DFT results

| Compound | Symmetry | Theory | Result |
|---|---|---|---|
| Pd2ZnBi | P4/mmm | DFT-r2SCAN | DOS at the Fermi level (SOC included) 0.38 per eV per atom |
| Al3 Ga4 Zn2 | P3m1, trigonal | DFT-r2SCAN | Al 3p electron count per atom (filled states) 2.1; DOS-weighted average of E − E<sub>F</sub> over occupied Al 3p states -4.64 eV |
| Br1 Cs2 I5 Np1 | I4mm, tetragonal | r2SCAN+rVV10 | formation enthalpy -1.57 eV atom⁻¹ |
| Mg1 Sr1 Zn17 | R3m, rhombohedral | DFT-r2SCAN | Zn 3d electron count per atom (filled states) 10; DOS-weighted average of E − E<sub>F</sub> over occupied Zn 3d states -7.80 eV |
| Am1 Ba2 Cu1 O6 | I4/mmm, tetragonal | DFT-r2SCAN | nearest-neighbour Cu–O distance 1.94 angstrom; nearest-neighbour Am–O distance 1.99 angstrom; nearest-neighbour Ba–O distance 2.88 angstrom |
| La2NiSn6 | Amm2 | DFT-r2SCAN | DOS at the Fermi level (SOC included) 0.29 per eV per atom |
| B2 Fe2 Y1 | P-1, triclinic | DFT-r2SCAN | stiffness matrix element C<sub>44</sub> 63.0 GPa; stiffness matrix element C<sub>55</sub> 119 GPa; stiffness matrix element C<sub>66</sub> 70.9 GPa; stiffness matrix element C<sub>14</sub> 11.3 GPa; stiffness matrix element C<sub>15</sub> 12.1 GPa; stiffness matrix element C<sub>16</sub> -24.8 GPa |
| Ba1 Ga1 Sn1 | P3m1, trigonal | DFT-r2SCAN | volume-specific absorption cross-section σ<sub>abs</sub>/V of a small sphere in H₂O (400–700 nm) 13 μm²/μm³; volume-specific absorption cross-section σ<sub>abs</sub>/V of a small sphere in H₂O (700–1350 nm) 4.8 μm²/μm³ |
| Au6 In1 Pd5 | Cmmm, orthorhombic | DFT-r2SCAN | bare conduction-electron plasma energy E<sub>p</sub> 5.77 eV; minimum unscreened plasma energy over polarizations 5.67 eV; LSPR quality factor −ε′/ε″ (λ = 633 nm) 0.53; solar-weighted absorptance of an optically thick sample 33 %; luminous transmittance T<sub>lum</sub> for a 10 nm thin film 31 %; hyperbolic bandwidth 0.00 eV |
| F6 Fr2 Ga1 Tl1 | Fm-3m, cubic | DFT-r2SCAN | Tl 6s electron count per atom (filled states) 1.9; DOS-weighted average of E − E<sub>VBM</sub> over occupied Tl 6s states -1.93 eV; Tl 6p electron count per atom (filled states) 0.5; DOS-weighted average of E − E<sub>VBM</sub> over occupied Tl 6p states -3.74 eV; Ga 4s electron count per atom (filled states) 0.4; DOS-weighted average of E − E<sub>VBM</sub> over occupied Ga 4s states -5.72 eV |
| La1 Rh1 Sb1 | Pnma, orthorhombic | DFT-r2SCAN | DOS at the Fermi level (SOC included) 0.75 per eV per atom |
| Al4 Mg1 Ni1 O8 | R3m, rhombohedral | DFT-HSE06 | largest sphere-integrated Ni moment magnitude 1.68 μB |